hybrid DFT (HSE06) gives CaYZn2Ga4 (Amm2) (remark: doubtful: it includes the strain energy of another functional's geometry) a ΔHf of -0.44 eV/atom.
DFT-LDA gives K2LiAgThO4 (Cm) (remark: doubtful: it includes the strain energy of another functional's geometry) a ΔHf of -2.27 eV/atom.
BLYP predicts that YPd2Al3 (P6/mmm) has a ΔHf of -0.89 eV/atom.
DFT (PBEsol) predicts that zinc tungstate (ZnWO4) (C2/c) (remark: doubtful: it includes the strain energy of another functional's geometry) has a ΔHf of -1.99 eV/atom. Experimentally, ZnWO4 (P2/c) has a formation enthalpy of -293 kcal/mol, or -2.12 eV/atom (298 K).
DFT (r2SCAN) gives Pt5Al (Cmmm) a ΔHf of -0.49 eV/atom.
SevenNet-l3i5 (machine-learned potential) gives LaCoH6 (R-3m) a ΔHf of -0.35 eV/atom.
DFT (r2SCAN) gives Be2CuGaSe4 (I-42m) a ΔHf of -0.73 eV/atom.
DFT-LDA predicts that GaAlSb2 (P2_1/m) has a ΔHf of -0.03 eV/atom.
r2SCAN+rVV10 gives CoNi2Al3 (P4/mmm) (remark: doubtful: it includes the strain energy of another functional's geometry) a ΔHf of -0.64 eV/atom.
DFT (PBEsol) gives Mo3B4 (Immm) a ΔHf of -0.49 eV/atom.
SOGGA predicts that PtNi3 (R-3m) has a ΔHf of 0.04 eV/atom.
hybrid DFT (HSE06) gives MnRhPtIn (F-43m) a ΔHf of -0.73 eV/atom.
PET-OMAD-S (machine-learned potential) predicts that InGa3Al3P7 (R3m) has a ΔHf of -0.43 eV/atom.
DFT (r2SCAN) gives YInSbAsO8 (I-4m2) a ΔHf of -2.02 eV/atom.
DFT (r2SCAN) gives BaAu3Ga2 (P6/mmm) a ΔHf of -0.50 eV/atom.
DFT-LDA gives Au3Rh (Pm-3m) (remark: doubtful: it includes the strain energy of another functional's geometry) a ΔHf of 0.18 eV/atom.
r2SCAN+D3(BJ) gives LaSnSbSe6 (P312) (remark: doubtful: it includes the strain energy of another functional's geometry) a ΔHf of -0.70 eV/atom.
DFT (PBEsol) predicts that Ag2In (Fd-3m) has a ΔHf of 0.02 eV/atom.
hybrid DFT (HSE06) gives MnCo2CuN (P4/mmm) a ΔHf of -0.16 eV/atom.
hybrid DFT (HSE06) gives In4GaP4As (I-4m2) a ΔHf of -0.35 eV/atom.
optB86b-vdW predicts that Ge3P4 (Fd-3m) (remark: doubtful: it includes the strain energy of another functional's geometry) has a ΔHf of 0.24 eV/atom.
BLYP gives Zr3VC4 (Cmmm) a ΔHf of -0.78 eV/atom.
hybrid DFT (HSE06) gives Mg2ZnO3 (Immm) a ΔHf of -1.92 eV/atom.
BLYP predicts that FeRh2In (Fm-3m) (remark: doubtful: it includes the strain energy of another functional's geometry) has a ΔHf of -0.10 eV/atom.